DFT results

formula  case  theory  principal component of A(¹⁴N) with the smallest absolute value [MHz]  ¹⁴N HFC principal value Aii (second largest in magnitude) [MHz]  largest-magnitude principal component of the nitrogen-14 hyperfine interaction [MHz]  core spin-polarisation contribution to the ¹⁴N Fermi contact term [MHz]
aluminium nitride  point defect Ni_Al, charge -2, spin 1/2, about Cs symmetry, nucleus: N with 4 Al at 1.88 to 1.90 Å, 3.18 Å from the atom with the most spin  HSE06  1.92  1.92  3.40  -0.28